Br₆Fr₂InK [Fm-3m] / r²SCAN+rVV10 / occupied Br 4p band centre relative to the VBM: -0.98 eV
MgScTe₃Tl [P2₁/m] / r²SCAN+rVV10 / occupied Te 5s band centre relative to the VBM: -10.82 eV / number of 5p electrons per tellurium atom in filled states: 4.8 / occupied Te 5p band centre relative to the VBM: -2.29 eV
MgSiAsP [Cc] / r2SCAN / occupied P 3p band centre relative to the VBM: -2.54 eV
BaCuNpSe₃ [P2₁/m] / r²SCAN+rVV10 / occupied Np 5f band centre relative to the VBM: -0.68 eV / number of 4p electrons per selenium atom in filled states: 4.9 / occupied Se 4p band centre relative to the VBM: -3.44 eV
Sc2GeTe4 [C2/m] / r²SCAN+rVV10 / occupied Te 5s band centre relative to the VBM: -10.99 eV / number of 5p electrons per tellurium atom in filled states: 4.5 / occupied Te 5p band centre relative to the VBM: -2.42 eV
SrLaAuSe3 [P21/m] / r²SCAN+rVV10 / occupied Se 4p band centre relative to the VBM: -2.48 eV
Mn3SnCl8 [R-3m] / r²SCAN+U+rVV10 / occupied Cl 3p band centre relative to the VBM: -3.26 eV
BiLaRb₂Te₄ [P2/m] / r²SCAN+rVV10 / occupied Bi 6s band centre relative to the VBM: -10.21 eV / number of 6p electrons per bismuth atom in filled states: 2.4 / number of 5s electrons per tellurium atom in filled states: 1.8 / occupied Te 5s band centre relative to the VBM: -9.64 eV / number of 5p electrons per tellurium atom in filled states: 4.8 / occupied Te 5p band centre relative to the VBM: -1.14 eV
Cs3InCl4 [Cmcm] / r²SCAN+rVV10 / occupied Cl 3p band centre relative to the VBM: -2.14 eV
Cs2LiGeBr5 [Cmc21] / r²SCAN+rVV10 / occupied Br 4p band centre relative to the VBM: -1.51 eV
AgBr₅MgTl₂ [Cmc2₁] / r²SCAN+rVV10 / occupied Br 4p band centre relative to the VBM: -2.33 eV
AuBaLaTe₃ [Pnma] / r²SCAN+rVV10 / occupied Au 5d band centre relative to the VBM: -3.95 eV / number of 5s electrons per tellurium atom in filled states: 1.8 / occupied Te 5s band centre relative to the VBM: -10.73 eV / number of 5p electrons per tellurium atom in filled states: 4.8 / occupied Te 5p band centre relative to the VBM: -2.23 eV
AuSbSe₃ [C2/m] / r²SCAN+rVV10 / occupied Se 4p band centre relative to the VBM: -2.94 eV
RbSnSbSe3 [P21/m] / r²SCAN+rVV10 / occupied Sb 5s band centre relative to the VBM: -8.34 eV / number of 5p electrons per antimony atom in filled states: 2.4 / number of 4p electrons per selenium atom in filled states: 4.6 / occupied Se 4p band centre relative to the VBM: -2.71 eV
K₂MgS₄Sn [I-4] / r²SCAN+rVV10 / occupied S 3p band centre relative to the VBM: -1.29 eV
Rb₂SnTe₄Th [P2/m] / r²SCAN+rVV10 / occupied Sn 5s band centre relative to the VBM: -5.46 eV / number of 5p electrons per tin atom in filled states: 1.8 / number of 5s electrons per tellurium atom in filled states: 1.7 / occupied Te 5s band centre relative to the VBM: -10.43 eV / number of 5p electrons per tellurium atom in filled states: 4.7 / occupied Te 5p band centre relative to the VBM: -1.96 eV